According to r²SCAN+rVV10, rhombohedral Ge3SiTe4 [#160] has a calculated band gap of 0.2 eV. According to r²SCAN0, cubic Sr26LuO27 [#225] has a calculated band gap of 0.0 eV.